formula	space group	method	computed energy gap [eV]
InGaTeS	Pm, #6	B3PW91	1.4